C_i at the 30° C-core Shockley partial in the basal plane of SiC (P63mc) (4H polytype, Burgers vector 1/3⟨1-100⟩, line along ⟨11-20⟩, glide plane (0001), core structure: glide set, with its core atoms paired along the line, one defect per 12.3 Å of line) was studied in HSE06 on r²SCAN geometries (remark: not checked against measurements), where its bulk defect level (0/-1) above Ev equals 2.58 eV and its bulk defect level (-1/-2) above Ev equals 2.69 eV. Mn substituting for Ga at the As core of a 30° Shockley partial in GaAs (F-43m) (Burgers vector 1/6⟨112⟩, line along ⟨110⟩, glide plane (111), core structure: glide set, with its core atoms paired along the line, one defect per 16.0 Å of line) was studied in HSE06 on r²SCAN geometries (remark: not checked against measurements; includes the potential of a charged line, which depends on the cell), where its charge transition level ε(0/-1) at the dislocation core, relative to the bulk VBM equals 0.21 eV. Substitutional Te on the Si site at the 90° Shockley partial dislocation in Si (Fd-3m) (Burgers vector 1/6⟨112⟩, line along ⟨110⟩, glide plane (111), core structure: glide set, with the double-period reconstruction, one defect per 15.4 Å of line) was studied in DFT-r2SCAN (remark: not checked against measurements), where its charge transition level ε(+1/0) at the dislocation core, relative to the bulk VBM equals 0.42 eV, its bulk defect level (+2/+1) above Ev equals 0.42 eV and its bulk defect level (+1/0) above Ev equals 0.67 eV. H_N at an a-type edge threading dislocation in GaN (P63mc) (Burgers vector 1/3⟨11-20⟩, line along [0001], glide plane (1-100), core structure: 5/7 ring, one defect per 10.4 Å of line) was studied in DFT-r2SCAN (remark: not checked against measurements), where its bulk defect level (+2/0) above Ev equals 1.68 eV.